Relaxed structures from a DFT study of the reaction O-Al(acac)2* + H2O + H2O → O-Al(OH)(acac)* + Hacac + H2O (co-reactant's ligand exchange; following O-H* + Al(acac)3 → O-Al(acac)2* + Hacac; the grafted Al is bonded to one O of the surface) on α-cristobalite SiO2(101) with 4.9 single silanols per nm²

They can include metastable forms, forms that only their symmetry keeps from distorting, and reference structures, such as a clean host or a free molecule. Many lattices were held, and may come from another functional. Learned potentials proposed many of the starting structures, and made any amorphous part.

A slab (1 Al, 5 C, 23 H, 67 O and 32 Si atoms), relaxed in r2SCAN+rVV10 with the first 40 atoms held:
128
Lattice="12.8567 0 0 -2.0524 12.6918 0 0 0 25" pbc="T T F"
H 7.08 2.814 6
H 3.353 5.987 6
H -0.375 9.16 6
H 8.755 12.333 6
H 1.73 0.184 6.474
H 10.859 3.357 6.474
H 7.132 6.53 6.474
H 3.405 9.703 6.474
O 5.86 1.102 7.332
O 2.133 4.275 7.332
O 11.262 7.448 7.332
O 7.535 10.621 7.332
Si 6.589 2.542 7.355
Si 2.862 5.715 7.355
Si -0.866 8.888 7.355
Si 8.264 12.061 7.355
Si 2.254 0.294 7.843
O 9.266 0.518 7.774
Si 11.383 3.467 7.843
O 5.539 3.691 7.774
Si 7.656 6.64 7.843
O 1.812 6.864 7.774
Si 3.929 9.813 7.843
O 10.942 10.037 7.774
O 0 2.816 7.898
O 9.129 5.989 7.898
O 5.402 9.162 7.898
O 1.675 12.335 7.898
Si 5.232 0.017 8.345
O 2.383 1.84 8.29
Si 1.505 3.19 8.345
O 11.512 5.013 8.29
Si 10.634 6.363 8.345
O 7.785 8.186 8.29
Si 6.907 9.536 8.345
O 4.058 11.358 8.29
O 7.806 2.577 8.414
O 4.078 5.75 8.414
O 0.351 8.923 8.414
O 9.48 12.096 8.414
Si 1.646 8.064 8.847
Si 10.777 11.239 8.842
Si 9.109 1.72 8.85
O 10.409 2.677 8.866
Si 5.377 4.892 8.856
O 6.681 5.848 8.866
O 2.956 9.012 8.869
O -0.773 12.189 8.869
O 5.267 0.661 9.83
O 1.553 3.835 9.82
O 10.666 7.003 9.828
O 6.929 10.146 9.845
O 8.956 1.128 10.348
O 1.4 7.471 10.329
O 10.525 10.655 10.323
O 5.188 4.323 10.357
O 0.196 2.078 11.209
O 9.292 5.279 11.238
O 1.89 11.566 11.168
Si 4.649 0.326 11.286
Si 0.941 3.517 11.272
Si 10.051 6.707 11.286
O 5.569 8.436 11.302
Si 6.346 9.857 11.321
O 3.602 1.476 11.717
O -0.116 4.677 11.655
O 9.018 7.88 11.688
O 5.318 11.033 11.737
Si 1.967 7.617 11.834
O -0.247 10.124 11.838
Si -1.709 10.797 11.805
Si 9.495 1.321 11.863
Si 5.709 4.462 11.887
O 3.44 6.967 11.919
O 7.198 3.857 12.044
O 10.969 0.698 12.086
O -1.558 12.347 12.244
Si 12.526 1.041 12.342
O 9.596 2.878 12.268
O 5.805 6.011 12.35
O 2.116 9.163 12.279
Si 1.26 10.547 12.271
O 5.835 0.345 12.394
O 2.115 3.537 12.375
Si 8.73 4.241 12.355
O 11.238 6.714 12.386
Si 4.942 7.373 12.358
O 7.539 9.883 12.417
O 8.467 0.523 12.826
Si 3.406 2.66 12.818
O 4.712 3.619 12.836
Si -0.318 5.836 12.765
O 0.97 6.816 12.834
Si 8.874 9.047 12.803
O 10.154 10.032 12.827
Si 5.124 12.243 12.794
O 1.32 11.254 13.681
O -0.12 1.709 13.816
O 8.855 4.909 13.832
O 5.027 7.981 13.865
H 4.563 8.808 14.032
H 0.772 1.633 14.193
H 9.751 5.02 14.177
O -0.646 5.167 14.216
O 3.015 2.094 14.276
O 8.771 8.454 14.311
O 4.873 11.677 14.311
H -0.322 4.269 14.355
H 8.159 7.723 14.447
H 3.612 1.533 14.83
H 5.666 11.5 14.824
H 9.864 12.199 14.952
Al 1.194 11.649 15.327
H 5.205 0.156 15.53
H 1.11 7.479 15.505
H 9.368 10.661 15.73
O -0.515 12.043 15.7
O 4.283 0.249 15.794
C -1.39 11.092 15.791
C 10.041 11.515 15.785
H 11.012 9.016 15.918
C -1.043 9.743 15.927
C 0.261 9.293 16.154
O 1.288 10.082 16.191
C 0.545 7.849 16.368
H -0.36 7.253 16.468
H 9.845 12.084 16.701
H 1.187 7.724 17.244

A slab (1 Al, 5 C, 23 H, 67 O and 32 Si atoms), relaxed in r2SCAN+rVV10 with the first 40 atoms held:
128
Lattice="12.8567 0 0 -2.0524 12.6918 0 0 0 25" pbc="T T F"
H 7.08 2.814 6
H 3.353 5.987 6
H -0.375 9.16 6
H 8.755 12.333 6
H 1.73 0.184 6.474
H 10.859 3.357 6.474
H 7.132 6.53 6.474
H 3.405 9.703 6.474
O 5.86 1.102 7.332
O 2.133 4.275 7.332
O 11.262 7.448 7.332
O 7.535 10.621 7.332
Si 6.589 2.542 7.355
Si 2.862 5.715 7.355
Si -0.866 8.888 7.355
Si 8.264 12.061 7.355
Si 2.254 0.294 7.843
O 9.266 0.518 7.774
Si 11.383 3.467 7.843
O 5.539 3.691 7.774
Si 7.656 6.64 7.843
O 1.812 6.864 7.774
Si 3.929 9.813 7.843
O 10.942 10.037 7.774
O 0 2.816 7.898
O 9.129 5.989 7.898
O 5.402 9.162 7.898
O 1.675 12.335 7.898
Si 5.232 0.017 8.345
O 2.383 1.84 8.29
Si 1.505 3.19 8.345
O 11.512 5.013 8.29
Si 10.634 6.363 8.345
O 7.785 8.186 8.29
Si 6.907 9.536 8.345
O 4.058 11.358 8.29
O 7.806 2.577 8.414
O 4.078 5.75 8.414
O 0.351 8.923 8.414
O 9.48 12.096 8.414
Si 1.648 8.065 8.849
Si 10.776 11.24 8.842
Si 9.107 1.718 8.854
O 10.409 2.675 8.866
Si 5.378 4.893 8.853
O 6.682 5.848 8.867
O 2.956 9.015 8.869
O -0.773 12.189 8.87
O 5.274 0.676 9.818
O 1.559 3.817 9.832
O 10.663 6.996 9.831
O 6.922 10.163 9.837
O 8.939 1.124 10.349
O 1.425 7.475 10.337
O 10.521 10.657 10.323
O 5.184 4.325 10.353
O 0.155 2.088 11.219
O 1.891 11.59 11.161
Si 4.653 0.351 11.271
Si 0.928 3.512 11.28
O 9.295 5.276 11.257
Si 10.049 6.707 11.292
O 5.566 8.454 11.29
Si 6.34 9.878 11.314
O -0.106 4.696 11.649
O 3.592 1.502 11.676
O 9.017 7.882 11.69
O 5.31 11.042 11.748
Si 1.977 7.639 11.849
O -0.247 10.15 11.841
Si -1.717 10.804 11.806
Si 9.458 1.305 11.875
Si 5.707 4.475 11.879
O 7.188 3.857 12.042
O 3.451 6.999 11.978
O 10.935 0.68 12.085
O -1.58 12.355 12.249
Si 12.486 1.039 12.341
O 9.578 2.865 12.271
O 5.81 6.023 12.337
O 2.109 9.19 12.279
Si 1.261 10.573 12.262
O 5.833 0.397 12.375
O 2.082 3.508 12.412
Si 8.721 4.232 12.363
O 11.239 6.722 12.39
Si 4.969 7.398 12.371
O 7.542 9.895 12.396
O 8.431 0.519 12.842
Si 3.41 2.662 12.795
O 4.694 3.645 12.826
Si -0.312 5.85 12.764
O 0.969 6.839 12.839
Si 8.865 9.055 12.798
O 10.16 10.022 12.829
Si 5.084 12.237 12.818
O 1.321 11.293 13.672
O -0.167 1.703 13.822
O 8.831 4.885 13.847
O 5.129 8.004 13.873
H 4.863 8.917 14.033
H 0.713 1.59 14.211
H 9.721 5.054 14.181
O -0.623 5.171 14.214
O 3.094 2.044 14.262
H -0.343 4.254 14.321
O 8.743 8.471 14.309
O 4.816 11.588 14.282
H 7.994 7.889 14.479
H 3.751 1.488 14.718
H 4.106 11.995 14.806
H 9.87 12.241 14.977
Al 1.171 11.544 15.335
H 1.026 7.375 15.509
H 9.318 10.679 15.661
O -0.524 11.977 15.73
O 4.439 0.001 15.774
C -1.428 11.047 15.781
C 10.016 11.507 15.773
H 10.919 8.98 15.853
C -1.117 9.686 15.888
C 0.172 9.2 16.121
O 1.22 9.964 16.164
C 0.425 7.754 16.343
H -0.492 7.17 16.403
H 4.603 0.29 16.672
H 9.817 12.03 16.715
H 1.022 7.624 17.25

A slab (1 Al, 5 C, 23 H, 67 O and 32 Si atoms), relaxed in r2SCAN+rVV10 with the first 40 atoms held:
128
Lattice="12.8567 0 0 -2.0524 12.6918 0 0 0 25" pbc="T T F"
H 7.08 2.814 6
H 3.353 5.987 6
H -0.375 9.16 6
H 8.755 12.333 6
H 1.73 0.184 6.474
H 10.859 3.357 6.474
H 7.132 6.53 6.474
H 3.405 9.703 6.474
O 5.86 1.102 7.332
O 2.133 4.275 7.332
O 11.262 7.448 7.332
O 7.535 10.621 7.332
Si 6.589 2.542 7.355
Si 2.862 5.715 7.355
Si -0.866 8.888 7.355
Si 8.264 12.061 7.355
Si 2.254 0.294 7.843
O 9.266 0.518 7.774
Si 11.383 3.467 7.843
O 5.539 3.691 7.774
Si 7.656 6.64 7.843
O 1.812 6.864 7.774
Si 3.929 9.813 7.843
O 10.942 10.037 7.774
O 0 2.816 7.898
O 9.129 5.989 7.898
O 5.402 9.162 7.898
O 1.675 12.335 7.898
Si 5.232 0.017 8.345
O 2.383 1.84 8.29
Si 1.505 3.19 8.345
O 11.512 5.013 8.29
Si 10.634 6.363 8.345
O 7.785 8.186 8.29
Si 6.907 9.536 8.345
O 4.058 11.358 8.29
O 7.806 2.577 8.414
O 4.078 5.75 8.414
O 0.351 8.923 8.414
O 9.48 12.096 8.414
Si 10.777 11.24 8.849
Si 9.102 1.718 8.851
O 10.408 2.67 8.867
Si 5.378 4.893 8.851
O 6.682 5.847 8.869
Si 1.648 8.07 8.862
O 2.961 9.011 8.865
O -0.772 12.191 8.867
O 5.295 0.666 9.816
O 1.567 3.795 9.844
O 10.651 6.99 9.833
O 6.954 10.139 9.839
O 8.868 1.14 10.342
O 10.544 10.676 10.341
O 5.174 4.328 10.354
O 1.421 7.566 10.385
O 1.85 11.561 11.114
Si 4.622 0.312 11.231
O 0.029 2.142 11.19
Si 0.884 3.51 11.276
O 9.222 5.311 11.258
Si 10.009 6.73 11.289
O 5.501 8.48 11.297
Si 6.311 9.885 11.29
O 3.543 1.474 11.567
O -0.07 4.759 11.629
O 5.292 11.101 11.601
O 8.999 7.935 11.657
Si 9.39 1.321 11.863
Si 5.658 4.497 11.888
Si 1.908 7.733 11.924
Si 11.072 10.881 11.856
O 10.852 0.673 12.027
O -0.309 10.25 11.999
O 7.135 3.896 12.107
O 3.379 7.09 12.077
Si 12.375 1.11 12.346
O 9.514 2.881 12.263
Si 1.21 10.684 12.339
O -1.659 12.441 12.264
O 5.768 0.364 12.374
O 2.026 3.405 12.435
Si 8.683 4.263 12.378
O 5.708 6.039 12.356
O 11.184 6.711 12.399
Si 4.917 7.448 12.408
O 2.021 9.274 12.423
O 7.456 9.887 12.429
Si 3.393 2.601 12.701
Si 5.054 12.224 12.741
O 8.362 0.539 12.845
O 4.633 3.627 12.807
Si -0.347 5.867 12.776
Si 8.813 9.074 12.803
O 10.056 10.103 12.841
O 0.891 6.906 12.878
O 1.371 11.585 13.648
O 12.549 1.844 13.775
O 8.836 4.914 13.859
O 5.134 8.052 13.902
H 5.151 9.009 14.023
O 3.338 1.785 14.154
H -0.435 4.173 14.226
O -0.655 5.115 14.187
H 9.736 5.067 14.177
O 4.834 11.481 14.181
O 8.714 8.424 14.281
H 0.319 1.381 14.409
H 8.098 7.694 14.397
H 3.906 11.302 14.382
H 3.999 2.086 14.794
Al 0.851 12.526 15.009
O 1.309 0.479 15.291
H -1.309 12.574 15.788
O 4.345 0.382 15.985
H 1.25 8.381 16.048
O 0.611 11.027 16.104
H 6.962 0.627 16.219
C 1.569 10.377 16.632
C 3.105 12.293 16.628
C 2.83 10.954 16.883
C 1.301 8.953 16.982
C 6.423 0.237 17.086
H 3.586 10.359 17.377
H 0.321 8.865 17.456
H 2.074 8.522 17.616
H 5.011 12.23 17.621
H 6.182 1.086 17.733

A free molecule (5 C, 8 H and 2 O atoms), relaxed in r2SCAN+rVV10:
15
pbc="F F F"
C 0.5 -2.455 0.279
C 0.668 -0.991 -0.073
O 1.721 -0.586 -0.547
C -0.503 -0.161 0.203
C -0.61 1.174 0.003
C 0.421 2.088 -0.538
O -1.75 1.841 0.303
H 0.215 -2.569 1.329
H -0.306 -2.894 -0.317
H 1.429 -2.988 0.087
H -1.368 -0.679 0.619
H 0.016 2.611 -1.41
H 1.318 1.537 -0.803
H 0.649 2.852 0.211
H -2.4 1.219 0.656
